DFT results

Rb2NiVS4 (Fddd)
functional: r2SCAN+rVV10
quadrupole coupling size (Ni): 54.7 MHz
highest NQR line (Ni): 27.6 MHz
field gradient Vzz (V): -3.13 ×10²¹ V/m²
field gradient's asymmetry (V): 0.68
quadrupole coupling size (V): 3.94 MHz
highest NQR line (V): 0.802 MHz

Na2S3 (C2/c)
functional: r²SCAN
volume: 21.7 Å³/atom